DFT results

At the DFT-r2SCAN level, neutral nickel on the iron site in Fe3PtNi4 [#166] (32-atom cell) shows an average outward movement of the atoms coordinating the defect site of -0.016 Å and a largest displacement magnitude among host-lattice atoms of 0.047 Å.

According to DFT-r2SCAN, a neutral Ir-on-Ru antisite (site 4 of 5) in RuIr [Cm] (30-atom cell) has an average outward movement of the atoms coordinating the defect site of 0.009 Å and a largest displacement magnitude among host-lattice atoms of 0.014 Å.

At the DFT-r2SCAN level, a neutral zirconium monovacancy (5-fold site) in HfZr2Pd4As4 [#1] (33-atom cell) shows an average outward movement of the atoms coordinating the defect site of -0.011 Å and a largest displacement magnitude among host-lattice atoms of 0.183 Å.

According to DFT-r2SCAN, a neutral titanium monovacancy (next to 1 C and 5 N) in Ti5VC3N3 [#6] (24-atom cell) has an average outward movement of the atoms coordinating the defect site of 0.086 Å and a largest displacement magnitude among host-lattice atoms of 0.204 Å.

At the DFT-r2SCAN level, a neutral P vacancy (site 1 of 4) in InGa3P3As [Cm] (32-atom cell) shows an average outward movement of the atoms coordinating the defect site of -0.135 Å and a largest displacement magnitude among host-lattice atoms of 0.446 Å.

According to DFT-r2SCAN, a neutral Nb vacancy in Nb6Mn3O11 [P-3m1] (40-atom cell) (remark: not the ground state) has an average outward movement of the atoms coordinating the defect site of 0.065 Å and a largest displacement magnitude among host-lattice atoms of 0.325 Å.

At the DFT-r2SCAN level, a neutral zirconium monovacancy in MgZr2Pd9 [#123] (24-atom cell) shows an average outward movement of the atoms coordinating the defect site of -0.031 Å and a largest displacement magnitude among host-lattice atoms of 0.151 Å.

According to DFT-PBEsol, neutral aluminum on the nickel site in NiGa2Al [#11] (24-atom cell) has an average outward movement of the atoms coordinating the defect site of 0.139 Å and a largest displacement magnitude among host-lattice atoms of 0.237 Å.

At the DFT-PBEsol level, a neutral O vacancy in Ba3MgO [Pm-3m] (40-atom cell) shows an average outward movement of the atoms coordinating the defect site of 0.215 Å and a largest displacement magnitude among host-lattice atoms of 0.215 Å.

At the DFT-r2SCAN level, neutral indium on the strontium site in SrAgIn2 [#63] (32-atom cell) shows an average outward movement of the atoms coordinating the defect site of -0.048 Å and a largest displacement magnitude among host-lattice atoms of 0.175 Å.

According to DFT-r2SCAN, neutral sulfur on the selenium site (site 2 of 4) in ordered PbS0.125Se0.875 [#47] (32-atom cell) has an average outward movement of the atoms coordinating the defect site of -0.051 Å and a largest displacement magnitude among host-lattice atoms of 0.067 Å.

At the DFT-HSE06 level, a neutral scandium monovacancy (site 2 of 2) in LiSc2TaO6 [#146] (70-atom cell) shows an average outward movement of the atoms coordinating the defect site of 0.173 Å and a largest displacement magnitude among host-lattice atoms of 0.919 Å.

According to DFT-PBEsol, a neutral gallium monovacancy in Y2GaSnGe [#11] (30-atom cell) has an average outward movement of the atoms coordinating the defect site of -0.015 Å and a largest displacement magnitude among host-lattice atoms of 0.213 Å.

According to DFT-r2SCAN, neutral chromium on the titanium site in Ti2Cr2CN3 [#166] (32-atom cell) has an average outward movement of the atoms coordinating the defect site of -0.010 Å and a largest displacement magnitude among host-lattice atoms of 0.050 Å.

According to DFT-r2SCAN, a neutral zinc monovacancy (next to 4 Ni, 9 Zn and 1 Zr) in ZrNi5Zn7 [#5] (26-atom cell) has an average outward movement of the atoms coordinating the defect site of -0.009 Å and a largest displacement magnitude among host-lattice atoms of 0.212 Å.

At the DFT-r2SCAN level, a neutral selenium monovacancy in BeZn3S2Se2 [#35] (32-atom cell) shows an average outward movement of the atoms coordinating the defect site of -0.280 Å and a largest displacement magnitude among host-lattice atoms of 0.592 Å.

According to DFT-PBEsol, neutral calcium on the tin site in Ba4CaSn3O12 [#229] (40-atom cell) has an average outward movement of the atoms coordinating the defect site of 0.107 Å and a largest displacement magnitude among host-lattice atoms of 0.119 Å.

At the DFT-r2SCAN level, a neutral oxygen monovacancy (site 2 of 4) in NaCu2H2Se2O10 [#12] (34-atom cell) shows an average outward movement of the atoms coordinating the defect site of 0.428 Å and a largest displacement magnitude among host-lattice atoms of 1.432 Å.

According to DFT-r2SCAN, a neutral O vacancy (next to 1 W) in Sr2WAgO6 [C2/m] (30-atom cell) has an average outward movement of the atoms coordinating the defect site of 0.146 Å and a largest displacement magnitude among host-lattice atoms of 0.559 Å.

According to DFT-r2SCAN, neutral zirconium on the niobium site in Zr2TiNbN4 [#187] (72-atom cell) has an average outward movement of the atoms coordinating the defect site of 0.043 Å and a largest displacement magnitude among host-lattice atoms of 0.043 Å.

According to DFT-r2SCAN, a neutral Cd vacancy (site 4 of 4) in Cd4Zn2Se5Te [Cm] (36-atom cell) has an average outward movement of the atoms coordinating the defect site of -0.216 Å and a largest displacement magnitude among host-lattice atoms of 0.267 Å.

At the DFT-PBEsol level, a neutral oxygen monovacancy (site 4 of 5) in Engel's salt (KMgH9C2O10) (46-atom cell) shows an average outward movement of the atoms coordinating the defect site of -0.138 Å and a largest displacement magnitude among host-lattice atoms of 0.226 Å.

According to DFT-r2SCAN, a neutral aluminum monovacancy (next to 6 Al, 3 Mo and 3 Nb) in Nb2MoAlC2 [#156] (48-atom cell) has an average outward movement of the atoms coordinating the defect site of 0.004 Å and a largest displacement magnitude among host-lattice atoms of 0.187 Å.

According to DFT-r2SCAN, a neutral potassium monovacancy in KLaO2 [#194] (32-atom cell) has an average outward movement of the atoms coordinating the defect site of 0.135 Å and a largest displacement magnitude among host-lattice atoms of 0.136 Å.